Simulation summary

r²SCAN predicts that Ta4InGa (C2/m) (remark: doubtful: the average over energy may be far from the value at the Fermi level itself, and can even change the other way) has a density of states within about 0.2 eV of the Fermi energy of 0.780 states/eV per atom.